Simulation summary

crystal & symmetry & case & method & remark & result \\
\hline
CH2CHCHC adsorbed on Ir(100) & - & - & r2SCAN+rVV10//rev-vdW-DF2 & the same calculation in rev-vdW-DF2 missed its lab check & formation energy (against CH4(g) and H2(g)) 3.19 eV \\
OH-terminated β-Ga2O3(010) with 5.8 terminal and 5.8 bridging hydroxyls per nm² & - & surface Ga atom (bonded to 5 O, and to Cl of the adsorbate; 1.8 Å below the adsorbate-free surface's top heavy atom) beside reacted SiMe3Cl (split into C3H9Si (on O) and Cl (on Ga)), coverage 0.73 per nm² & r2SCAN ΔSCF on r2SCAN+rVV10 geometries & its lab check passed, but had no case like this; its calibration, in a metal, may not carry over; other products may be lower & core-level Ga 2p3/2 binding energy (from the vacuum level of the adsorbate-free surface, calibrated to one measured line) 1122.52 eV \\
amorphous In-Ga-Zn oxide (In:Ga:Zn = 2:1:3) & - & O atom (of those within 4 Å) whose 1s level changes most at an O vacancy (charge +2) & HSE06 ΔSCF on r2SCAN geometries & not checked against measurements; a learned potential made the glass; without the cell's charged background, about 0.2 eV higher per unit of positive charge; some sites include a lasting rearrangement of the glass & core-level O 1s binding-energy shift (relative to its element's mean in the defect-free film, mean over 30 sites) 0.36 eV; core-level O 1s binding-energy shift (relative to its element's mean in the defect-free film, lowest of 30 sites) -0.62 eV; core-level O 1s binding-energy shift (relative to its element's mean in the defect-free film, highest of 30 sites) 1.26 eV; core-level O 1s binding-energy shift (relative to its element's mean in the defect-free film, mean over the 3 sites where it's bonded to 3 In and 1 Zn) 0.28 eV; core-level O 1s binding-energy shift (relative to its element's mean in the defect-free film, mean over the 5 sites where it's bonded to 1 In, 1 Ga and 2 Zn) 0.61 eV; core-level O 1s binding-energy shift (relative to its element's mean in the defect-free film, mean over the 7 sites where it's bonded to 1 In and 3 Zn) 0.17 eV \\
thermal ALD cycle MoOCl4 → purge → Si2H6 → purge for MoSi2 on Si-terminated MoSi2(112) of the tetragonal phase & - & doses: 10 Pa for 2 s then 100 Pa for 10 s, with 5 s purges & a mean-field microkinetic model on rev-vdW-DF2 (worse than guessing on published processes) & this model missed its lab check; some by-products' volatility is assumed; saturation is unsure, as dense layers rebuild the surface; no growth of MoSi2, with solid SiO2 favoured; that may be false, as this functional puts deposition too far uphill & net Mo growth per cycle (200 °C) 0.00 atoms/nm²; net Si growth per cycle (200 °C) 0.00 atoms/nm² \\
bare AlN (10-10) substrate & - & O atom (in C5H2F5O2; bonded to C, and to Al of the surface; accepting an H bond from O) of reacted hexafluoroacetylacetone (enol) (split into C5H2F5O2 (on Al and N) and F (on Al)), coverage 1.08 per nm² & PBEsol ΔSCF on r2SCAN+rVV10 geometries & its lab check passed, but had no case like this; other products may be lower & core-level O 1s binding energy (from the vacuum level of the adsorbate-free surface, calibrated to one measured line) 536.97 eV \\
amorphous indium gallium oxide with an atomic In:Ga ratio of 1:5 & - & O atom (of a hydroxyl; neighbours Ga at 1.94 Å (which has 5 O), Ga at 2.02 Å (5 O); H at 0.974 Å; 0.97 Å from the defect) at interstitial H (charge +1; as a hydroxyl; nearest metals Ga at 2.4 Å, Ga at 2.5 Å, Ga at 2.9 Å, In at 3.0 Å and Ga at 3.1 Å), 1 eV broadening, energy scale calibrated to ZnO's measured peak & r2SCAN with half a core hole & not checked against measurements; a learned potential made the glass; includes a lasting rearrangement of the glass & peak cross-section of the O K-edge absorption (1st of 3 peaks) 0.99 Mb; peak cross-section of the O K-edge absorption (2nd of 3 peaks) 1.66 Mb; peak cross-section of the O K-edge absorption (3rd of 3 peaks) 0.87 Mb \\
indium gallium zinc oxide (InGaZnO4) & P2/m, no. 10 & complex of a native oxygen interstitial and a native oxygen interstitial, with its cations ordered, net spin 0 μB at charge 0 and 1 μB at charge -1, in a metastable form at charge 0 & DD-r2SCAN & a lower electronic state was found; it has rearranged away from the named sites; one charge is never the lowest (negative U); the pair isn't bound at some charges; one vibration describes it poorly; such values missed their lab check & Huang Rhys factor (charge 0, from the geometry of charge -1) 76; effective phonon energy (charge 0, along the 0/-1 configuration coordinate) 36 meV; effective phonon energy (charge -1, along the 0/-1 configuration coordinate) 37 meV \\
Si(100)-(2×1), with one F on each dimer atom & - & surface Si atom (bonded to F and 2 Si, and to C of the adsorbate; 1.4 Å below the adsorbate-free surface's top heavy atom) beside reacted hexafluorobutadiene (split into C4F5 (on Si) and F (on Si)), coverage 0.85 per nm² & r2SCAN+rVV10 & other products may be lower & bond length Si-F 1.62 Å; shortest bond length Si-Si 2.36 Å; longest bond length Si-Si 2.37 Å; bond length Si-C (to the adsorbate) 1.86 Å \\
amorphous gallium zinc oxide with an atomic Ga:Zn ratio of 1:1 & - & O atom (bonded to 1 Ga and 2 Zn at 1.82 to 1.97 Å), defect-free, quenched sample 8 & HSE06 on r2SCAN geometries & such values missed their lab check; a learned potential made the glass & quadrupole coupling C_Q of ¹⁷O 5.45 MHz \\
isolated Sn adatom at the B-type step (triangular microfacet) on Pt(111) & - & - & RPBE & the same calculation in r2SCAN+rVV10 missed its lab check on barriers & hopping barrier on the upper terrace 0.195 eV \\
a-In–Ga–Zn–O with cation ratio In:Ga:Zn = 5:1:6 & - & In atom (bonded to 5 O at 2.06 to 2.28 Å), defect-free, quenched sample 5 & DFT-r2SCAN & such values missed their lab check, which had only other elements; a learned potential made the glass & quadrupole coupling C_Q of ¹¹⁵In 184 MHz; field-gradient asymmetry η 0.59 \\
pristine Ru(0001) slab & - & band of the skeletal bend at CH bonded to two C and N (mixed with the rock of CH3 bonded to C; Ru-N stretch of N bonded to two C and Ru; the highest in wavenumber of 3 such; one mode per cell) at the reacting site after the step SiH3(NiPr2) → SiH3* + NiPr2*, 1.0 nm² cell & rev-vdW-DF2 & not checked against measurements; the product may have lower forms & infrared intensity (per cell, field normal to the surface) 0.5 km/mol \\
amorphous In-Ga-Zn oxide (In:Ga:Zn = 1:3:2) & - & O atom (neighbours Ga at 1.85 Å (which has 4 O), Ga at 1.90 Å (3 O), In at 2.16 Å (5 O), Zn at 2.40 Å (5 O); 3.81 Å from the defect) at an O vacancy holding one H (charge 0; as H on metal; the missing O was bonded to 2 Ga and 1 Zn; nearest metals Ga at 2.0 Å, Zn at 2.0 Å, Ga at 2.1 Å, Ga at 3.4 Å and Zn at 3.9 Å) & HSE06 on r2SCAN geometries & a learned potential made the glass; this form is never the stable one in HSE06 & net s spin on the atom (in its PAW sphere) 0.007 electrons; net p spin on the atom (in its PAW sphere) 0.045 electrons \\
individual Pb atom on the (111) surface of Rh & - & - & DFT-PBEsol & the same calculation in r2SCAN+rVV10 missed its lab check on barriers & hopping diffusion barrier in the easiest direction 0.084 eV \\
fluorinated wurtzite ZnO(10-10), with 11.9 F per nm² & - & surface Zn atom (bonded to 2 F and O, and to Cl of the adsorbate; 1.2 Å below the adsorbate-free surface's top heavy atom) beside reacted SiMe3Cl (split into C3H9Si (on F) and Cl (on Zn)), coverage 0.75 per nm² & r2SCAN ΔSCF on r2SCAN+rVV10 geometries & its lab check passed, but had no case like this; the surface is metastable, as it has a lower form; its calibration, in a metal, may not carry over; other products may be lower & core-level Zn 2p3/2 binding energy (from the vacuum level of the adsorbate-free surface, calibrated to one measured line) 1028.69 eV \\
interstitial H near the Al2O3/In-terminated InP(001) interface & - & 4.4 Å into the amorphous Al2O3 from interface 1, the upper cation-terminated (001) face of InP against Al2O3, bonded to 1 O at charge +1, bonded to 2 Al at charge -1 & DFT-HSE06 & one site in one model; its depth differs with its charge & net spin moment (charge state +1) 0.00 μB; length of the H atom's shortest bond, to O (charge state +1) 0.978 Å; intrinsic atomic orbital (IAO) charge of the H atom (charge state +1) 0.39 e \\
Br-passivated Si(001)-(2×1) & - & neutral Te atom on Si's site, 2.36 nm² cell & RPBE//r2SCAN+rVV10 & r2SCAN+rVV10 missed its lab check & segregation energy from the ninth atomic layer to the top atomic layer (negative if favourable) -1.17 eV; segregation energy from the ninth atomic layer to the second atomic layer (negative if favourable) -0.36 eV; segregation energy from the ninth atomic layer to the third atomic layer (between the dimer rows) (negative if favourable) -0.05 eV; segregation energy from the ninth atomic layer to the fourth atomic layer (between the dimer rows) (negative if favourable) -0.14 eV; segregation energy from the ninth atomic layer to the fourth atomic layer (under a dimer row) (negative if favourable) 0.00 eV; segregation energy from the ninth atomic layer to the sixth atomic layer (negative if favourable) 0.02 eV \\
the aqueous cleavage of the Sc-O bond of ScF2(H2O)-OSc(OH)2(H2O) (a cluster model of Sc2O3) by HF & - & 3 further explicit waters, etchant at 1 mol/L, a path on which the metal first binds the new group & ωB97M-V/SMD//B3LYP-D4 & this method missed its lab check; includes the metal's uptake of water; the metal may hold too few waters; forms with a further bridge, which can be much lower, were left out & electronic energy of the first transition state relative to the separated reactants (Sc-F forms) -163.7 kJ/mol; electronic energy of the product complex relative to the separated reactants -169.6 kJ/mol \\
interstitial H in a non-crystalline In-Sn-Zn mixed oxide (In:Sn:Zn = 1:1:1 by moles of metal) & - & - & HISS & a learned potential made the glass; not checked against measurements; in r2SCAN it would probably ionise first at some sites; a larger cell would probably lower r2SCAN's barrier at some sites & standard deviation over sites of the lowest single-hop barrier (charge -1, H moves among the metals) 0.59 eV \\
bare TiN (100) substrate & - & Zn atom (bonded to Ti of the surface) of the adsorbed product of the step ZnEt* → Zn* + Et* (earlier: ZnEt2 dissociates at its bond to Et), coverage 0.86 per nm² & PBEsol ΔSCF on r2SCAN+rVV10 geometries & not checked against measurements; the product may have lower forms & core-level Zn 2p3/2 binding-energy shift (relative to Zn bonded to 2 C in gaseous ZnEt2, after adding the adsorbate-free surface's work function) -3.12 eV \\
aluminium arsenide (AlAs) & F-43m, no. 216 & aluminum vacancy in the core of the 30° Al-core Shockley partial, Burgers vector 1/6⟨112⟩, line along ⟨110⟩, glide plane (111), core structure: glide set, with its core atoms paired along the line, one defect per 16.1 Å of line & HSE06 on r2SCAN geometries & not checked against measurements; includes the potential of a charged line, which depends on the cell & transition level above the bulk valence band (+1/-1, at the core) 1.31 eV \\
aminated monoclinic HfO2(001), with 3.8 bridging NH2 and 3.8 bridging OH per nm² & - & F atom (in F2N; bonded to N; F-N 1.39 Å) of reacted NF3 (split into F2N (on N) and F (on Hf)), coverage 0.95 per nm² & r2SCAN ΔSCF on r2SCAN+rVV10 geometries & not checked against measurements; the surface is metastable, as it has a lower form; other products may be lower & initial-state part of the F 1s shift (relative to F bonded to N in gaseous NF3) -0.95 eV \\
In2O3 (amorphous) & - & O atom (bonded to 4 In; 2.87 Å from the defect) at interstitial H (charge -1; as H on metal; nearest metals In at 2.1 Å, In at 2.2 Å, In at 2.4 Å, In at 2.5 Å and In at 3.2 Å) & LAK on r2SCAN geometries & such values missed their lab check; a learned potential made the glass; usually not the lowest form at this charge; includes a lasting rearrangement of the glass & quadrupole coupling C_Q of ¹⁷O -2.94 MHz \\
tungsten hemicarbide (W2C) & P-31m, no. 162 & interstitial gallium & PBEsol on r2SCAN geometries & not checked against measurements & solution energy (against bulk Ga) 4.55 eV \\
the aqueous reaction HOCl + Si(SiH3)4 → HCl + Si(SiH3)3(OSiH3) & - & undissociated molecules at 1 mol/L in pure water, no explicit solvent & DLPNO-CCSD(T)/CBS//B3LYP-D4 plus ωB97M-V/SMD solvation & checked against only a few measurements & Gibbs energy of reaction at 25 °C -381.2 kJ/mol \\
wet-etch step in which aqueous OH⁻ breaks the Si-O bond of the SiO2 cluster model SiF3-OSiH3 & - & 1 further explicit water, etchant at 1 mol/L, associative path & B3LYP-D4/C-PCM & this method missed its lab check; with so few waters the barrier may be far off & Gibbs energy rise at 25 °C (between the two points that set ωB97M-V's barrier) 85.1 kJ/mol \\
RP-type layered perovskite Sr4Hf3O10 & - & (001) film at +2% biaxial strain, space group P21/c, the ideal Ruddlesden-Popper cell's axes a ≤ b & PBEsol on r2SCAN+rVV10 geometries & not checked against measurements; the Ruddlesden-Popper cell can't hold tilts that may lower it & mean Born effective charge of O along a -2.66 e; mean Born effective charge of O along b -2.66 e; mean Born effective charge of O along c -2.66 e \\
BN & F-43m & Pb on B's site & DFT-HSE06 & spin-orbit coupling matters here, and is left out; the host's gap may be too narrow; not converged with the cell's size; this method missed its lab check & transition level above valence band (+1/0) 4.91 eV; transition level below conduction band (+1/0) 0.88 eV \\
reaction Al(CH3CH(CH2)CH3)(iPr-amd)* → Al(iPr-amd)* + CH3CH(CH2)CH3* on Al-terminated NiAl(100) & - & iPr-amd: N,N'-diisopropylacetamidinate & RPBE//rev-vdW-DF2 & this method puts whole depositions too far uphill & reaction energy (each species adsorbed separately) 0.02 eV \\
the reaction Ta(HF)(NH)* → Ta(NH)* + HF* on N-terminated ε-TaN(10-11) & - & - & rev-vdW-DF2 & freeing the products takes more than this barrier; a reactant or product has no intact minimum; further bonds break past the saddle & Ta-F distance in the transition state (breaking bond) 4.63 Å; magnitude of the transition state's imaginary frequency (rigid slab) 25 cm-1; net Bader charge on the adsorbate in the transition state -0.32 e; zero-point correction to the forward barrier 0.01 eV \\
amorphous phase of TiSi2O6 & - & one Xe atom, at one cell's lowest site, centred 3.24 Å from the nearest atom of the undisturbed glass, closest contact Xe to O 3.39 Å & r2SCAN+rVV10 & not checked against measurements; a learned potential made the glass; bonds of the glass change & solution energy (from the free gas, negative if bound) -0.34 eV; zero-point correction to the solution energy 0.01 eV \\
C substituting for Si close to the interface between Al2O3 and 4H-SiC(0001) & - & 0.6 Å into the 4H-SiC from interface 2, the C face, (000-1), of 4H-SiC against Al2O3, at a site bonded to 4 C & DFT-HSE06 & one site in one model; includes a wider rearrangement of the stack; this method missed its lab check & effective correlation energy U (charge +1) 0.18 eV; effective correlation energy U (charge 0) -0.34 eV \\